DFT results

Pd2Ga3 [#164], lattice parameters set to Pd2Al3 values
functional: DFT-LDA
density of states within about 0.2 eV of the Fermi energy: 0.276 states/eV per atom

Cd2SnSiN4 [#82]
functional: DFT-LDA
Debye temperature Θ_D from the average sound velocity: 462.2 K

Ti3Mn [#71]
functional: HSE
remark: without LO-TO splitting
top zone-centre optical mode: 299 cm-1

MgLu2C2 [#164]
functional: r²SCAN
density ρ: 8.749 g/cc
average nearest-neighbor distance: 2.445 Å
lattice constant a: 4.116 Å
cell length c: 5.153 Å
average nearest-neighbor distance at the 4-coordinate Lu site: 2.426 Å